{"compound": "reaction HfFCl2(g) → HfCl2(g) + F(g)", "method": "CCSD(T)//ωB97X-D3(BJ)", "remark": "not checked against measurements; spin-contaminated", "ΔE_diss(0 K) [eV]": 6.74}
{"compound": "Si2H6* → 2 SiH3* on Si-terminated Mo5Si3(110)", "method": "harmonic transition-state theory on r2SCAN+rVV10//rev-vdW-DF2", "remark": "the same calculation in rev-vdW-DF2 missed its lab check on barriers; it probably has a faster way to split; a reactant or product has no intact minimum", "log10 of the reverse rate constant in s⁻¹ at 300 °C, per site at unit coverages": -2.3}
{"compound": "hydroxylated monoclinic HfO2(-111) surface (2.3 terminal OH/nm², 2.3 bridging OH/nm²)", "system": "O atom (in CO2; bonded to C, and to Hf of the surface; one of 2 alike) of reacted CO2 (turned into CHO3 (with OH from the slab, on Hf)), θ = 0.76 nm⁻²", "method": "r2SCAN+rVV10", "remark": "other products may be lower", "O–C bond length [Å]": 1.25, "O–Hf bond length to the surface [Å]": 2.19, "height above the topmost non-hydrogen atom of the adsorbate-free surface [Å]": 0.3}
{"compound": "coherent epitaxial Pd film on Au(111)", "system": "1-ML overlayer", "method": "r2SCAN+rVV10", "work function, φ [eV]": 5.21, "shortest adlayer–Au(substrate) interatomic distance, first adlayer [Å]": 2.78, "mean Bader charge per first-layer atom [e]": -0.01, "layer-resolved Hirshfeld spin moment per atom of the top layer, absolute value [μ_B]": 0.00, "d-band centre of the outermost atomic layer, referenced to the Fermi energy [eV]": -1.51}
{"compound": "gaseous InMe(OH)", "system": "name: hydroxo(methyl)indium", "method": "binary-encounter-Bethe (BEB) theory on Hartree-Fock orbitals with an ωB97M-V threshold", "remark": "not checked against measurements", "σ_max (total electron-impact ionization) [Å²]": 8.96, "electron energy at the ionization cross section maximum [eV]": 80}
{"compound": "atomic O adsorbed on Ru(10-11)", "method": "r2SCAN+rVV10//rev-vdW-DF2", "remark": "the same calculation in rev-vdW-DF2 missed its lab check", "reaction energy of formation from gaseous H2O and gaseous H2 [eV]": -0.76}
{"compound": "a-InGaZnO4", "system": "Zn atom (bonded to 5 O; 3.93 Å from the defect) at an O vacancy (charge 0; the missing O was bonded to 1 In, 1 Ga and 2 Zn; nearest metals Ga at 1.8 Å, In at 2.3 Å, Zn at 2.5 Å, Zn at 2.5 Å and Zn at 3.2 Å)", "method": "r²SCAN", "remark": "such values missed their lab check; a learned potential made the glass; the sign means little, as η is near 1", "C_Q(⁶⁷Zn) [MHz]": -15.3, "asymmetry parameter η of the electric field gradient tensor": 0.99}
{"compound": "isolated system of one neutral argon atom and one neutral lead atom", "system": "zero of energy at infinitely separated atoms, lowest electronic state obtained", "method": "scalar-relativistic MP2", "remark": "not checked against measurements", "pair potential V(r) at r = 0.4 Å [eV]": 4015.5, "pair potential V(r) at r = 0.45 Å [eV]": 2858.6, "pair potential V(r) at r = 0.5 Å [eV]": 2091.2, "pair potential V(r) at r = 0.6 Å [eV]": 1199.3, "pair potential V(r) at r = 0.7 Å [eV]": 713.9, "pair potential V(r) at r = 0.8 Å [eV]": 436.0}
{"compound": "the gas-phase reaction Zr(NEtMe)4 + HF → ZrF(NEtMe)3 + HNEtMe", "method": "ωB97M-V//PBE0-D3(BJ)", "remark": "not checked against measurements; the reactants first form a complex; the barrier from the reactants' complex may be much higher", "single-step enthalpy barrier at 298 K from separated reactants [kJ/mol]": -48.0, "one-step free-energy barrier at T = 298 K and p = 1 bar, measured from the isolated reactants [kJ/mol]": 0.0, "one-step free-energy barrier at T = 500 K and p = 1 bar, measured from the isolated reactants [kJ/mol]": 32, "one-step free-energy barrier at T = 700 K and p = 1 bar, measured from the isolated reactants [kJ/mol]": 65}
{"compound": "Si(100)-2×1 surface saturated with H–Si–Si–NH2 dimers, all oriented the same way within a row", "system": "surface N atom (bonded to 2 H and Si, and to Mo of the adsorbate; 0.1 Å below the adsorbate-free surface's top heavy atom; N-Si 1.77 Å, N-adsorbate Mo 2.59 Å) beside intact adsorbed MoO2Cl2, θ = 0.85 nm⁻²", "method": "PBEsol ΔSCF on r2SCAN+rVV10 geometries", "remark": "its lab check passed, but had no case like this; at best metastable, as a reacted form is lower", "nitrogen 1s ionisation energy referred to the adsorbate-free surface's vacuum level after calibration against a single measured line [eV]": 402.52}
{"compound": "gas-phase reaction SiH3(NH2) → SiH2 + NH3", "method": "transition-state theory on ωB97M-V//PBE0-D3(BJ)", "remark": "not checked against measurements", "log10 of the high-pressure-limit rate constant in s⁻¹ at 200 °C": -20.2, "log10 of the high-pressure-limit rate constant in s⁻¹ at 300 °C": -14.4, "log10 of the high-pressure-limit rate constant in s⁻¹ at 400 °C": -10.2}
{"compound": "H interstitial near the Si3N4–Si(001) interface", "system": "distance to interface 2 = 1.3 Å, in a-Si3N4, CN(N) = 1 at q = +1, CN(Si) = 1 at q = -1", "method": "TASK", "remark": "one site in one model; one charge is only metastable; a lower state of another sort isn't counted; the defect moves or rebonds away from this site; its depth differs with its charge; the same calculation in HSE06 missed its lab check", "ε(0/-1) − E_VBM, Si [eV]": -0.29}